Computed values

| Crystal | System | Functional | Remark | Lower bound of log10 of the oxidized-Cu-to-SiO2 uptake-rate ratio at 150 °C | Lower bound of log10 of the oxidized-Cu-to-SiO2 uptake-rate ratio at 250 °C | Lower bound of log10 of the oxidized-Cu-to-SiO2 uptake-rate ratio at 350 °C | Upper end of the estimated range of log10 of the oxidized Cu to SiO2 uptake rate ratio at 150 °C | Upper end of the estimated range of log10 of the oxidized Cu to SiO2 uptake rate ratio at 250 °C | Upper end of the estimated range of log10 of the oxidized Cu to SiO2 uptake rate ratio at 350 °C |
|---|---|---|---|---|---|---|---|---|---|
| native copper oxide, modeled as Cu2O(100) with 5.6 bridging OH groups per nm², versus amorphous SiO2 with 4.1 OH groups per nm² | initial uptake of RuO4 with no inhibitor, P_prec = 10 Pa | transition-state theory on rev-vdW-DF2//r2SCAN+rVV10 (no better than guessing on published processes) | this method missed its lab check on sticking probabilities; first steps on ideal surfaces, not a film's selectivity; one patch of a glass that a learned potential made; the limits are for a further step that takes 1 s or no time; the slab has a lower form; this approach missed its lab check on selectivity; uptake on oxidised Cu may be too high | 12.2 | 3.5 | 0.8 | 24.7 | 23.1 | 21.9 |